BaGa2Ge2 in I4/mmm, tetragonal by PBEsol with the coupling to phonons → electronic heat capacity coefficient γel 9.36 mJ/(mol K²)
Hf2Ta5In in P4/mmm by PBEsol with the coupling to phonons → electronic heat capacity coefficient γel 38.34 mJ/(mol K²)
Ti2AlO in P6_3/mmc, hexagonal by PBEsol with the coupling to phonons → electronic heat capacity coefficient γel 10.66 mJ/(mol K²)
LiLuHg2 in Fm-3m by PBEsol with the coupling to phonons → electronic heat capacity coefficient γel 10.16 mJ/(mol K²)
Ti3Se4S2 in P-3m1, trigonal by PBEsol with the coupling to phonons → electronic heat capacity coefficient γel 8.78 mJ/(mol K²)
LiRuAl2 in Fm-3m, cubic by PBEsol with the coupling to phonons → electronic heat capacity coefficient γel 4.95 mJ/(mol K²)
LiTi2TcIn2 in P4/mmm, tetragonal by PBEsol with the coupling to phonons → electronic heat capacity coefficient γel 12.89 mJ/(mol K²)
rock-salt ThSb by PBEsol with the coupling to phonons → electronic heat capacity coefficient γel 4.85 mJ/(mol K²)
La2Th in P6_3mc, hexagonal by PBEsol with the coupling to phonons → electronic heat capacity coefficient γel 24.72 mJ/(mol K²)
fluorite-type NbH2 in Fm-3m by PBEsol with the coupling to phonons → electronic heat capacity coefficient γel 3.00 mJ/(mol K²)
Re2AlSi2 in I4/mmm, tetragonal by PBEsol with the coupling to phonons → electronic heat capacity coefficient γel 9.97 mJ/(mol K²)
Pt2CuGa in P4/mmm, tetragonal by PBEsol with the coupling to phonons → electronic heat capacity coefficient γel 2.50 mJ/(mol K²)